amorphous indium-zinc oxide (1:5 In:Zn), O atom (neighbours Zn at 1.96 Å (which has 3 O), Zn at 2.00 Å (3 O), Zn at 2.08 Å (4 O), In at 2.46 Å (6 O), In at 2.63 Å (6 O); 2.84 Å from the defect) with the most spin in its sphere at an O vacancy (charge +1; the missing O was bonded to 4 Zn; nearest metals Zn at 1.8 Å, Zn at 1.9 Å, Zn at 2.0 Å, Zn at 2.5 Å and Zn at 3.2 Å) by HSE06 on r2SCAN geometries (remark: not checked against measurements; a learned potential made the glass; this form is never the stable one in HSE06) -> Fermi contact coupling A_iso of ¹⁷O -58.9 MHz, smallest-magnitude principal value of the ¹⁷O hyperfine tensor -40.8 MHz, principal ¹⁷O hyperfine coupling constant of intermediate magnitude -41.0 MHz, largest-magnitude ¹⁷O A-tensor principal component -94.9 MHz
the reaction CHCHCHCCH* → CHCHCCH* + CH* on Si-terminated IrSi(011) (axes b < a < c) by rev-vdW-DF2 (remark: this method missed its lab check) -> ETS − EIS, with the adsorbed reactant as initial state 1.48 eV
fluorinated monoclinic HfO2(-111) surface (18.3 F/nm²), surface F atom (bonded to 2 Hf; 0.2 Å below the adsorbate-free surface's top heavy atom; one of 3 alike) beside intact adsorbed SiMe2(NMe2)2, coverage 0.76 per nm² by r2SCAN on r2SCAN+rVV10 geometries (remark: the surface is metastable, as it has a lower form; a bond of the surface opens) -> ground-state q_Bader(F) -0.76 e, Bader charge of F with the core hole (hole charge included) -0.01 e, CLS_max − CLS_min for F 1s over like atoms (initial state) 0.50 eV
second transition state in the aqueous cleavage of the Si-O bond of Si(OH)3-OH by OH⁻, 3 further explicit waters, etchant at 1 mol/L, associative path; at this point: Si-O breaks by B3LYP-D4/C-PCM -> Si(central)–O(leaving) bond length 2.389 angstrom, unsigned wavenumber of the imaginary mode 170 1/cm
the reaction cyclo[C(C(CH2)(CH3))CHCHC(CH3)CHCH]* → cyclo[C(C(CH)(CH3))CHCHC(CH3)CHCH]* + H* on Ru(0001) by RPBE//rev-vdW-DF2 (remark: not checked against measurements) -> reaction energy E_rxn, non-interacting separate adsorbates -0.19 eV
amorphous mixed oxide of indium, gallium and zinc in the atomic proportions 1:1:4, O atom (bonded to 1 Ga and 3 Zn; 2.83 Å from the defect) at an O vacancy (charge +2; the missing O was bonded to 1 In and 3 Zn; nearest metals Zn at 1.9 Å, Zn at 2.1 Å, In at 2.2 Å, Zn at 2.5 Å and Zn at 3.6 Å) by r2SCAN (remark: not checked against measurements; a learned potential made the glass; without the cell's charged background, about 0.2 eV higher per unit of positive charge; with the core hole its sign may differ) -> initial-state O 1s core-level binding energy shift relative to the O average in the defect-free film 0.56 eV, initial-state ΔBE(O 1s) vs. the same atom without the defect 0.47 eV
β-Si3N4(0001) surface with 6.0 NH2 groups and 6.0 NH groups per nm², etch step (*N)2SnF2 + HCl(g) → (*N)SnClF2 + *NH (HCl breaking the Sn-N back bond; once the site has reacted with 1 HF; Sn in place of the reacting Si atom; the site also has a dative bond to *NH2), 1.50 nm² cell by HSE06-D3(BJ)//r2SCAN+rVV10 (remark: not checked against measurements; a lower adsorbed state, with the proton already passed, may exist; a proton is already shared or passed in the adsorbed state) -> adsorption energy E_ads before reaction (negative = exothermic) -1.04 eV
non-crystalline In2O3, O atom (bonded to 3 In; 3.47 Å from the defect) at interstitial H (charge -1; as a hydroxyl; nearest metals In at 2.6 Å, In at 2.7 Å, In at 2.8 Å, In at 2.9 Å and In at 2.9 Å) by HSE06 on r2SCAN geometries (remark: such values missed their lab check; a learned potential made the glass; it may ionize in a larger cell; metals trap two of the electrons, and in HSE06 such forms are almost never as stable as charge +1; includes a lasting rearrangement of the glass) -> ¹⁷O quadrupole coupling constant (C_Q) 4.28 MHz